Q: What does r²SCAN+rVV10 give for cesium terbium oxide (CsTbO2) in P6_3/mmc?
A: The maximum acousto-optical figure of merit n⁶p²/(ρv³) for longitudinal sound waves is 1.58 10⁻¹⁵ s³/kg, the largest Brillouin scattering figure of merit n⁷p²/ρv is 66.0 10⁻⁹ m² s/kg, the pressure dependence of the mean index of refraction d⟨n⟩/dP is 3.87 10⁻³ per GPa and the maximum stress-optic constant C is 3.47 per TPa.